Calculated properties

bare Ru(0001) vs. amorphous Si3N4 (4.3 nm⁻² NH2, 4.3 nm⁻² NH), initial uptake of tricarbonyl(2,3-dimethylbutadiene)ruthenium after the inhibitor 3-hexyne (100 Pa; a full layer wherever it stays), precursor pressure of 10 Pa by transition-state theory on optB88-vdW//r2SCAN+rVV10 (no better than guessing on published processes) (remark: r2SCAN+rVV10 missed its lab check on sticking probabilities; first steps on ideal surfaces, not a film's selectivity; one patch of a glass that a learned potential made; the slab has a lower form; this approach missed its lab check on selectivity; uptake on Ru(0001) is rough) -> log10[uptake rate on Ru(0001) / uptake rate on Si3N4] at 150 °C -8.4, log10[uptake rate on Ru(0001) / uptake rate on Si3N4] at 250 °C -7.3, log10[uptake rate on Ru(0001) / uptake rate on Si3N4] at 350 °C -6.5